With PET-MAD-S 1.6 (machine-learned potential), we obtain for trigonal C3 Hf1 Ta2(10-10) [#164] (11.0 Å film) a specific surface energy of 4.0 J m⁻².

With GGA-PBEsol, we obtain for the (110) surface of BSbO4 [I41/amd] (4.4 Å film) a specific surface energy of 1.2 J m⁻².

Calculations on chalcopyrite ZnSnSb2(110) (4.5 Å film) with rev-vdW-DF2 (remark: doubtful: it includes the strain energy of another functional's geometry) yield a specific surface energy of 0.5 J m⁻².

Calculations on tetragonal ZrO2(100) (5.4 Å film) with SevenNet-l3i5 (machine-learned potential) yield a specific surface energy of 1.5 J m⁻². Experimentally, ZrO2 (tetragonal, P42/nmc) has a mean surface energy of 0.9 J/m² (nanostructure, surface enthalpy, nanocrystalline samples, area from XRD crystallite size, oxide melt solution calorimetry).

With WC, we obtain for rocksalt CsCl(001) [#225] (10.4 Å film) (remark: doubtful: it includes the strain energy of another functional's geometry) a specific surface energy of 0.1 J m⁻².

With GGA-PBE, we obtain for the (11-20) surface of delta-WN [P-6m2] (5.7 Å film) (remark: doubtful: it includes the strain energy of another functional's geometry) a specific surface energy of 2.0 J m⁻².

Calculations on orthorhombic Au1 Pd1 Sn8(010) [#21] (17.6 Å film) with GGA-PBE yield a specific surface energy of 0.3 J m⁻².

Calculations on rhombohedral Ba4 Cd1 Hg1 Sn2(10-10) [#166] (8.7 Å film) with r2SCAN+rVV10 yield a specific surface energy of 0.7 J m⁻².

With PET-OMat-S (machine-learned potential), we obtain for tetragonal Al2 Fe1 Mn1 Sn2(001) [#115] (6.0 Å film) a specific surface energy of 0.7 J m⁻².

Calculations on monoclinic Mg1 O2 Zn1(010) [#8] (8.3 Å film) with LDA yield a specific surface energy of 1.6 J m⁻².

With PET-OMat-S (machine-learned potential), we obtain for orthorhombic Al1 Ge1 Na3 Se1(010) [#46] (20.6 Å film) a specific surface energy of 0.2 J m⁻².

Calculations on monoclinic N2 Sc1 Y1(010) [#12] (5.0 Å film) with RPBE (remark: doubtful: it includes the strain energy of another functional's geometry) yield a specific surface energy of 2.5 J m⁻².